1. ErIrSi3 [No. 107]: SevenNet-0 (machine-learned potential) energy of formation -0.77 eV/atom